With GGA-PBEsol, we obtain for ordered Sc0.5In0.5N (space group No. 156) a bulk modulus B of 128 GPa.
Calculations on KGaSe2 (space group No. 15) with r²SCAN yield a bulk modulus B of 17 GPa.
Calculations on CsTlO2 (space group No. 166) with GGA-PBEsol yield a bulk modulus B of 79 GPa.
With PET-MAD-S 1.6 (machine-learned potential), we obtain for CaY2Te3 (space group No. 71) a bulk modulus B of 51 GPa.
With GGA-PBEsol, we obtain for Zr6Zn5In (space group No. 71) a bulk modulus B of 111 GPa.
With EAM (force field), we obtain for Zr2AuAg (space group No. 139) a bulk modulus B of 125 GPa.
Calculations on Nb6IrAu (space group No. 200) with GGA-PBEsol yield a bulk modulus B of 221 GPa.
With r²SCAN, we obtain for Ti2WNi (space group No. 65) (remark: doubtful: the cells may be in different spin or electronic states, so their differences needn't come from the stated change) a bulk modulus B of 180 GPa.
Calculations on Pd3Ni3Ag2AuIn6 (space group No. 146) with PET-OMat-S (machine-learned potential) yield a bulk modulus B of 97 GPa.
Calculations on Ba2Sr2S3O (space group No. 139) with r²SCAN yield a bulk modulus B of 51 GPa.
Calculations on ordered Hf0.8Ti0.2C (space group No. 87) with GGA-PBEsol yield a bulk modulus B of 249 GPa.
Calculations on Al2Ga2NPAs2 (space group No. 5) with GFN1-xTB (tight binding) yield a bulk modulus B of 70 GPa.
Calculations on Cu8Se (space group No. 139) with PET-MAD-S 1.6 (machine-learned potential) yield a bulk modulus B of 119 GPa.
Calculations on EuFe2Si2 (space group No. 139) with r²SCAN (remark: doubtful: it relaxed to a cell whose proportions differ from the given one's by over 8%) yield a bulk modulus B of 100 GPa.
With PET-OMat-S (machine-learned potential), we obtain for YTaN2 (space group R-3m) a bulk modulus B of 228 GPa.
With GGA-PBEsol, we obtain for RaCd2Sb2 (space group No. 164) a bulk modulus B of 41 GPa.
Calculations on La3AlGa3 (space group No. 44) with PET-MAD-S 1.6 (machine-learned potential) yield a bulk modulus B of 57 GPa.
With SevenNet-0 (machine-learned potential), we obtain for Ni2AgCu5 (space group No. 25) a bulk modulus B of 142 GPa.
Calculations on ordered Ca2Mg0.5Cd0.5PAs (space group No. 8) with PET-MAD-S 1.6 (machine-learned potential) yield a bulk modulus B of 49 GPa.
With MACE-MPA-0 (machine-learned potential), we obtain for InAsP2Se6 (space group No. 4) (remark: doubtful: it relaxed to a cell whose proportions differ from the given one's by over 8%) a bulk modulus B of 7 GPa.
With PET-OMat-S (machine-learned potential), we obtain for YIrBi (space group No. 189) a bulk modulus B of 107 GPa.
Calculations on Ba2CdSb2 (space group No. 36) with MACE-MPA-0 (machine-learned potential) yield a bulk modulus B of 27 GPa.
Calculations on La3Ag2 (space group No. 69) with r²SCAN yield a bulk modulus B of 37 GPa.
Calculations on Cu2GeSe3 (space group No. 36) with SevenNet-0 (machine-learned potential) yield a bulk modulus B of 58 GPa.